Task: estimate the DFT (r2SCAN) result for Mg2Hg2SSeTe2 (Cmm2).
Answer: average electron effective mass 0.11 m0

Q: What does DFT-PBEsol give for rhombohedral BBr2KO3Zn2 (R32)?
A: The average electron effective mass is 0.43 m0.

Q: What does DFT (r2SCAN) give for NaCu3SSe (P3m1)?
A: The average electron effective mass is 0.28 m0.

Q: What does DFT (r2SCAN) give for tetragonal AsB4PSb2 (I-42m)?
A: The average electron effective mass is 0.31 m0.

Q: What does DFT-PBEsol give for tetragonal Cd4HgSeTe4 (I-4)?
A: The average electron effective mass is 0.03 m0.

Task: estimate the r²SCAN+rVV10 result for monoclinic Mo2SSeTe4W (Cm) (remark: doubtful).
Answer: average electron effective mass 0.64 m0

Q: What does HISS give for trigonal BiCsF6Zn (P312)?
A: The average electron effective mass is 1.01 m0.

Task: estimate the DFT (LDA) result for trigonal Mg2S3Sr (P-3m1).
Answer: average electron effective mass 0.46 m0

Task: estimate the DFT (r2SCAN) result for Ag2Bi2SeSF4 (Amm2).
Answer: average electron effective mass 0.58 m0

Q: What does TPSS give for CsLiO (P4/nmm) (remark: doubtful: it relaxed to a cell whose proportions differ from the given one's by over 8%)?
A: The average electron effective mass is 0.53 m0.

Q: What does DFT (r2SCAN) give for Cd2SiSeS3 (P1)?
A: The average electron effective mass is 0.24 m0.

Q: What does TASK give for tetragonal La2Mn2O3S2 (I4/mmm)?
A: The average electron effective mass is 0.78 m0.